Computed values

We ran GGA-PBE on rock salt thulium arsenide (remark: 4f moments left out) and found that its magnetic moment is 0.00 μB per atom. We ran r2SCAN+D4 on GaPtI5Cl2 [P-1] and found that its magnetic moment is 0.00 μB per atom. When SiOCl2 [P-1] is calculated with r2SCAN+rVV10, the magnetic moment is 0.00 μB per atom. We ran r²SCAN on InRu4Zr2Mg [P4/mmm] and found that its magnetic moment is 0.00 μB per atom. We ran r²SCAN on RhPb2 [I4/mcm] and found that its magnetic moment is 0.00 μB per atom. When cesium auride [Fm-3m] is calculated with r2SCAN+rVV10, the magnetic moment is 0.00 μB per atom. When CrBaSe3 [P2_1] is calculated with r2SCAN+rVV10 (remark: the magnetic order is undecided), the magnetic moment is 0.60 μB per atom. When MnKO2 [Pmma] is calculated with r2SCAN+U+rVV10, the magnetic moment is 0.00 μB per atom. When P2S9 [P1] is calculated with r2SCAN+D4, the magnetic moment is 0.00 μB per atom. We ran r²SCAN on Ni4Nb3Sb4 [P-43m] and found that its magnetic moment is 0.12 μB per atom. We ran r2SCANh on Sr2BN2H [Cmcm] and found that its magnetic moment is 0.00 μB per atom. We ran r2SCAN+rVV10 on Nb2TiBr6 [P1] and found that its magnetic moment is 0.00 μB per atom. When ThBeO3 [Pm-3m] is calculated with r²SCAN, the magnetic moment is 0.00 μB per atom. We ran r2SCAN+rVV10 on K4Cs2AsP [P4/mmm] and found that its magnetic moment is 0.00 μB per atom. We ran r2SCAN+U on FeLaPbBaO6 [P-1] and found that its magnetic moment is 0.00 μB per atom. We ran r2SCAN+rVV10 on ScSr2SbO6 [P2_1/c] and found that its magnetic moment is 0.00 μB per atom. When Cr2CsF6 [C2/m] is calculated with r2SCAN+U (remark: the magnetic order is undecided), the magnetic moment is 0.44 μB per atom. When Li2EuSiS4 [I-42m] is calculated with GGA-PBE, the magnetic moment is 0.88 μB per atom. We ran rev-vdW-DF2 on SbICl2 [P2_1/m] and found that its magnetic moment is 0.00 μB per atom. When MoVF6 [R-3] is calculated with r²SCAN, the magnetic moment is 0.62 μB per atom. When Ag3SbTe3 [Cc] is calculated with r2SCAN+rVV10, the magnetic moment is 0.00 μB per atom. We ran r2SCAN+rVV10 on cadmium indium telluride [R-3m] and found that its magnetic moment is 0.00 μB per atom. We ran r²SCAN on LuC [Fm-3m] and found that its magnetic moment is 0.00 μB per atom. When MnCs3I5 [I4/mcm] is calculated with r2SCAN+U (remark: the magnetic order is undecided), the magnetic moment is 0.56 μB per atom.